Computed values

formula  case  functional  remark  result
pristine Cu(111)  reaction PhCOOH → C7H5O2* + H* (by C-H scission; PhCOOH = benzoic acid), A = 0.88 nm² per cell  optB88-vdW//r2SCAN+rVV10  r2SCAN+rVV10 missed its lab check on barriers  activation energy from the adsorbed state 1.80 eV; apparent activation energy relative to the separated reactants 0.98 eV
Si0.5Ge0.5(100)-(2×1), with one H on each dimer atom  etch step (*GeH)(*Si)2SiF + HF(g) → (*Si)2SiF2 + *GeH2 (HF breaking the Si-Ge dimer bond), at the Si that starts bonded to F at 1.62, Si at 2.35, Si at 2.36 and Ge at 2.46 Å, whose 2.46 Å bond breaks, 1.22 nm² cell  HSE06-D3(BJ)//r2SCAN+rVV10  r2SCAN+rVV10 missed its lab check on barriers; one random arrangement of the alloy  activation barrier relative to the adsorbed reactants 1.47 eV; E<sub>TS</sub> (relative to separated reactants) 1.13 eV; energy barrier for the reverse reaction 2.47 eV
Si(001)-(2×1), bare except at the reaction site  reaction Cl* + H* → HCl(g) (recombinative desorption) at the two atoms of one dimer (Si-Cl and Si-H), A = 2.36 nm² per surface cell  rev-vdW-DF2//r2SCAN+rVV10  r2SCAN+rVV10 missed its lab check on barriers; no saddle was found  activation barrier 2.66 eV
hydroxylated β-Ga2O3(010), with 5.8 terminal OH and 5.8 bridging OH per nm²  reaction O-GaMe2* + H2O → O-GaMe(OH)* + CH4 (co-reactant's ligand exchange; following O-H* + GaMe3 → O-GaMe2* + CH4; the grafted Ga is bonded to one O and one OH of the surface), 1.37 nm² cell  ωB97M-V//r2SCAN+rVV10  r2SCAN+rVV10 missed its lab check on barriers  activation barrier relative to the adsorbed state 1.02 eV; TS energy vs. separated reactants 0.17 eV; reverse activation energy from the adsorbed products 1.30 eV
NH<sub>2</sub>/NH-terminated β-Si<sub>3</sub>N<sub>4</sub>(0001) (6.0 NH<sub>2</sub>/nm², 6.0 NH/nm²)  etch step (*N)2(*NH)SiF + HCl(g) + NH3(g) → (*N)2SiClF···*NH2 + NH3(g) (HCl adding across the Si-N back bond (to *NH), with NH3 as the proton's relay), simulation cell of 1.50 nm²  HSE06-D3(BJ)//r2SCAN+rVV10  r2SCAN+rVV10 missed its lab check on barriers; a higher saddle may lie on the way; the saddle covers only a later part of the step  energy barrier measured from the path's initial state 2.55 eV; E<sub>TS</sub> (relative to separated reactants) 1.23 eV
α-cristobalite SiO<sub>2</sub>(101) surface with a single-silanol density of 4.9 nm⁻²  reaction Ge-O-H* + HfCl4 → Ge-O-HfCl3* + HCl (next cycle's ligand exchange; following O-H* + GeCl4 → O-GeCl3* + HCl and then O-GeCl3* + H2O → O-GeCl2(OH)* + HCl and then O-GeCl2(OH)* + H2O → O-GeCl(OH)2* + HCl and then O-GeCl(OH)2* + H2O → O-Ge(OH)3* + HCl; the grafted Ge is bonded to one O of the surface), A = 1.63 nm² per surface cell  rev-vdW-DF2//r2SCAN+rVV10  r2SCAN+rVV10 missed its lab check on barriers  activation barrier relative to the adsorbed state 0.83 eV; TS energy vs. separated reactants -0.35 eV; reverse activation energy from the adsorbed products 0.23 eV; effective energy barrier including the desorption step (largest climb from any state to any later state) 1.01 eV
hydroxylated bixbyite In2O3(111), with 3.4 bridging OH per nm²  reaction O-H* + Hf(NMe2)4 → O-Hf(NMe2)3* + HNMe2 (first ligand exchange), 1.78 nm² cell  RPBE//r2SCAN+rVV10  r2SCAN+rVV10 missed its lab check on barriers; a barrierless path may exist; a lower path may exist  activation barrier relative to the adsorbed state 0.28 eV; TS energy vs. separated reactants 0.74 eV; reverse activation energy from the adsorbed products 0.24 eV; effective energy barrier including the desorption step (largest climb from any state to any later state) 0.74 eV
H-covered 4H-SiC(0001)  reaction SiCl2(g) + H* → SiHCl2* (insertion in a surface bond) at a surface Si atom, A = 0.98 nm² per surface cell  ωB97M-V//r2SCAN+rVV10  not checked against measurements  activation barrier relative to the adsorbed state 0.89 eV; TS energy vs. separated reactants 0.58 eV; activation energy for the back reaction 1.72 eV; overall barrier height, largest energy difference between any state and a later, higher one 0.89 eV